Calculated properties

Within r2SCAN, BiGaTeO6 (space group P312, trigonal) is found to have a highest longitudinal piezoelectric constant e of 0.43 C/m2, a max. longitudinal piezo coefficient d of 3.8 pC/N, a maximum shear piezoelectric coefficient d of 8.2 pC/N, a magnitude of the piezoelectric charge constant under hydrostatic pressure of 0.0 pC/N, an effective g33 along the optimum direction of 19.4 mV m/N and a (k_t²)_max of 0.4 %.